Calculations on La2P4O13 (space group C2/c) with r2SCAN meta-GGA yield a mean Bader basin volume (La) of 18.8 Å³, a mean Bader basin volume (P) of 2.8 Å³ and a mean Bader basin volume (O) of 16.2 Å³.

Calculations on CaAgF6 (space group C2/m) with r2SCAN meta-GGA yield a mean Bader basin volume (Ag) of 11.2 Å³, a mean Bader basin volume (Ca) of 12.0 Å³ and a mean Bader basin volume (F) of 13.4 Å³.

With r2SCAN+U, we obtain for MnV5O12 (space group C2) a mean Bader charge (Mn) of 1.66 e, a mean Bader charge (V) of 2.20 e and a mean Bader charge (O) of -1.06 e.

With r2SCAN meta-GGA, we obtain for NiAuSe2 (space group R-3m) an absorption of a small sphere in water (400 to 700 nm) of 15 μm²/μm³ and an absorption of a small sphere in water (700 to 1350 nm) of 8.7 μm²/μm³.